Calculated properties

(010) CoTa surface (space group Cmcm), thickness t = 12.4 Å | AM05 (remark: doubtful: it includes the strain energy of another functional's geometry) | surface energy 3.2 J/m²
(11-20) Ru2PbO6 surface (space group P-31m), thickness t = 10.5 Å | GGA-PBEsol | surface energy 0.8 J/m²
Y3NiAl3Ge2 (space group P-62m), (10-10) surface, 6.0 Å film | PET-OMat-S (machine-learned potential) | surface energy 1.1 J/m²
(110) Ru2VMg surface (space group P4/mmm), thickness t = 4.2 Å | GGA-PBEsol | surface energy 2.4 J/m²
(010) ordered Cd0.2Zn0.8Se0.6Te0.4 surface (space group Imm2), thickness t = 8.4 Å | vdW-DF-C09 (remark: doubtful: it includes the strain energy of another functional's geometry) | surface energy 0.5 J/m²
(100) Fe2YGeP surface (space group I4mm), thickness t = 5.8 Å | SOGGA (remark: doubtful: it includes the strain energy of another functional's geometry) | surface energy 2.4 J/m²
(10-10) InHf5 surface (space group P-62m), thickness t = 9.4 Å | MACE-MPA-0 (machine-learned potential) | surface energy 2.0 J/m²
(001) Pd3V2 surface (space group Cmcm), thickness t = 4.3 Å | MACE-MPA-0 (machine-learned potential) | surface energy 1.6 J/m²
(11-20) In2Pt4LaCa surface (space group P-6m2), thickness t = 9.2 Å | PET-OMAD-S (machine-learned potential) | surface energy 1.0 J/m²
BaMnP2Se8 (space group P-3), (10-10) surface, 5.3 Å film | PBEsol+SOC (remark: doubtful: it includes the strain energy of another functional's geometry) | surface energy 0.3 J/m²
(110) Ir2MnHf3 surface (space group P4/mmm), thickness t = 4.6 Å | HSE03 (remark: doubtful: it includes the strain energy of another functional's geometry) | surface energy 1.5 J/m²
(100) CrRb2Cl4 surface (space group I4/mmm), thickness t = 7.4 Å | GGA-PBEsol | surface energy 0.2 J/m²
(010) NbTa2Sc3C6 surface (space group C2/m), thickness t = 9.5 Å | r²SCAN | surface energy 3.2 J/m²
(110) Pd2Cr3 surface (space group I4/mmm), thickness t = 3.9 Å | r²SCAN | surface energy 2.1 J/m²
Cs2NaFeCl6 double perovskite (space group Fm-3m), (110) surface, 7.3 Å film | HSE | surface energy 0.2 J/m²
(111) Cu3Au-type InPt3 surface, thickness t = 6.9 Å | PET-MAD-S 1.6 (machine-learned potential) | surface energy 1.4 J/m²
(110) AgZr2Hf surface (space group P4/mmm), thickness t = 8.9 Å | HSE12s (remark: doubtful: it includes the strain energy of another functional's geometry) | surface energy 1.7 J/m²
(11-20) ordered In0.5Al0.5Sb0.5As0.5 surface (space group P3m1), thickness t = 13.0 Å | r²SCAN | surface energy 0.5 J/m²
(010) FeMnGe surface (space group Pmmn), thickness t = 9.4 Å | HSE (remark: doubtful: it includes the strain energy of another functional's geometry) | surface energy 1.3 J/m²
(100) Cu2BaSi surface (space group Pmmn), thickness t = 4.2 Å | r²SCAN | surface energy 0.9 J/m²
CaCuBi (space group P63mc), (10-10) surface, 11.9 Å film | MACE-MPA-0 (machine-learned potential) | surface energy 0.7 J/m²
(001) MgCaS2 surface (space group Cmcm), thickness t = 8.2 Å | SG4 | surface energy 0.4 J/m²
(10-10) Al3NiPt2Hf3 surface (space group P-62m), thickness t = 18.3 Å | optPBE-vdW (remark: doubtful: it includes the strain energy of another functional's geometry) | surface energy 2.1 J/m²
(001) Co3Si surface (space group Cmcm), thickness t = 5.5 Å | r²SCAN | surface energy 2.4 J/m²
(110) ordered Hf0.5Zr0.5Ga surface (space group I4_1md), thickness t = 5.4 Å | HISS (remark: doubtful: it includes the strain energy of another functional's geometry) | surface energy 1.8 J/m²
CaNi2Ga2 (space group I4/mmm), (100) surface, 8.1 Å film | HSE (remark: doubtful: it includes the strain energy of another functional's geometry) | surface energy 1.1 J/m²
(11-20) PbCuF6 surface (space group R-3), thickness t = 10.8 Å | PET-OMat-S (machine-learned potential) | surface energy 0.5 J/m²
(100) Cu2La2O5 surface (space group Pbam), thickness t = 5.4 Å | r²SCAN | surface energy 1.6 J/m²
CaPtZnAl2 (space group I4mm), (100) surface, 12.4 Å film | mBEEF (remark: doubtful: it includes the strain energy of another functional's geometry) | surface energy 1.2 J/m²
(101) Pt2IrNb3 surface (space group P4/mmm), thickness t = 10.9 Å | HSE (remark: doubtful: it includes the strain energy of another functional's geometry) | surface energy 2.9 J/m²
(11-20) Cu2Hf surface (space group P6/mmm), thickness t = 12.7 Å | PET-OMat-S (machine-learned potential) | surface energy 1.7 J/m²
(010) Al2CuNi2Ti surface (space group Amm2), thickness t = 8.5 Å | EAM (force field) | surface energy 1.3 J/m²